DFT results

When a neutral bromine monovacancy in Rb₄PbBr₆ (R3̄c, No. 167) (44 atoms per supercell, pure elements as reference) is calculated with r2SCAN+rVV10 (remark: doubtful: it includes the strain energy of another functional's geometry), the defect formation energy is 3.64 eV.
We ran optB88-vdW on a neutral tellurium-on-indium antisite (site 2 of 2) in BiIn₂SbTe₆ (Cm, No. 8) (30 atoms per supercell, pure elements as reference) (remark: doubtful: it includes the strain energy of another functional's geometry) and found that its defect formation energy is 1.12 eV.
We ran r2SCAN+rVV10 on a neutral C interstitial in Cu2Ni3Ge2 (R-3m) (28-atom cell, from the pure elements) and found that its defect formation energy is 2.88 eV.
When a neutral germanium monovacancy (site 4 of 5) in Ge₅Si₅C₂ (P1, No. 1) (24 atoms per supercell, pure elements as reference) is calculated with vdW-DF (remark: doubtful: it includes the strain energy of another functional's geometry), the defect formation energy is -0.01 eV.
We ran r2SCAN on a neutral Zn interstitial in ZnNi2Se4 (I41/amd) (28-atom cell, from the pure elements) (remark: doubtful: a label or description may not fit the structure that was computed) and found that its defect formation energy is 0.06 eV.
When a neutral platinum-on-aluminum antisite in RuPtAl₂ (P4/mmm, No. 123) (32 atoms per supercell, pure elements as reference) is calculated with PET-MAD-S 1.6 (machine-learned potential), the defect formation energy is 2.50 eV.
We ran rVV10 on a neutral native antimony interstitial in paraelectric SbSI (24 atoms per supercell, pure elements as reference) and found that its defect formation energy is 2.63 eV.
When a neutral Sb vacancy in La5Ir2Sb (Fmmm) (32-atom cell, from the pure elements) is calculated with PBEsol, the defect formation energy is 3.36 eV.
We ran r2SCAN on a neutral Ge-on-Sn antisite in Nb3Mo3SnGe (R3) (32-atom cell, from the pure elements) and found that its defect formation energy is -0.73 eV.
When a neutral Te vacancy (4-fold site) in Sc3Te4 (Cmmm) (28-atom cell, Sc-rich) is calculated with r2SCAN+SOC (remark: doubtful: it includes the strain energy of another functional's geometry), the defect formation energy is 1.34 eV.
We ran HSE06 on a neutral molybdenum-on-niobium antisite in Nb₂MoCu (P4/mmm, No. 123) (32 atoms per supercell, pure elements as reference) (remark: doubtful: it includes the strain energy of another functional's geometry) and found that its defect formation energy is 0.56 eV.
We ran HSE06 on a neutral copper-on-gallium antisite (site 3 of 3) in Sr₂IrCu₃Ga₄ (P4̄m2, No. 115) (30 atoms per supercell, pure elements as reference) (remark: doubtful: it includes the strain energy of another functional's geometry) and found that its defect formation energy is 1.24 eV.
We ran MACE-MPA-0 (machine-learned potential) on a neutral native tin interstitial in Mg₄SnSiO₈ (P3m1, No. 156) (42 atoms per supercell, pure elements as reference) and found that its defect formation energy is 2.66 eV.
When a neutral sodium monovacancy in CsNa₂H₂F (Immm, No. 71) (30 atoms per supercell, pure elements as reference) is calculated with PBEsol, the defect formation energy is 2.79 eV.
When a neutral Zn vacancy (site 2 of 4) in Cd4Zn4S7Te (Pm) (32-atom cell, from the pure elements) is calculated with PBEsol, the defect formation energy is 2.86 eV.
We ran HSE06 on a neutral lanthanum-on-titanium antisite in LaTi₂Rh₂ (I4/mmm, No. 139) (25 atoms per supercell, pure elements as reference) (remark: doubtful: it includes the strain energy of another functional's geometry) and found that its defect formation energy is 1.34 eV.
When a neutral Co vacancy in shandite Co3Sn2Se2 (R-3m) (28-atom cell, from the pure elements) is calculated with MACE-MPA-0 (machine-learned potential), the defect formation energy is -0.14 eV.
We ran r2SCAN+D3(BJ) on the neutral oxygen interstitial in Hf₂Zr₂TaS₁₀ (P3̄m1, No. 164) (45 atoms per supercell, pure elements as reference) (remark: doubtful) and found that its defect formation energy is -0.74 eV.
We ran r2SCAN+rVV10 on a neutral Zn vacancy in ScZnRhO4 (Imma) (28-atom cell, from the pure elements) and found that its defect formation energy is 4.55 eV.
We ran PBEsol on a neutral chromium monovacancy in YCr₄Cu₃O₁₂ (Im3̄, No. 204) (40 atoms per supercell, pure elements as reference) and found that its defect formation energy is 5.66 eV.
When a neutral gallium monovacancy in Ti₄GaGe₇ (C2, No. 5) (48 atoms per supercell, pure elements as reference) is calculated with r2SCAN, the defect formation energy is 1.24 eV.
We ran WC on a neutral antimony monovacancy (site 1 of 2) in Ga₈As₅Sb₃ (Pmm2, No. 25) (32 atoms per supercell, pure elements as reference) (remark: doubtful: it includes the strain energy of another functional's geometry) and found that its defect formation energy is 2.54 eV.
We ran PET-MAD-S 1.6 (machine-learned potential) on a neutral Ru vacancy in ZrRuAu2 (P4/mmm) (32-atom cell, from the pure elements) and found that its defect formation energy is 0.82 eV.
We ran LAK on a neutral native antimony interstitial in In₃GaSb₄ (P4̄m2, No. 115) (32 atoms per supercell, pure elements as reference) (remark: doubtful: it includes the strain energy of another functional's geometry) and found that its defect formation energy is 3.57 eV.